Computed values

Ni₂PtSi₄ in #166 by DFT-r2SCAN => formation energy from the elements -0.48 eV atom⁻¹
Li₃Mg₂OsO₆ in #12 by DFT-r2SCAN => largest local spin moment inside an integration sphere 1.41 μB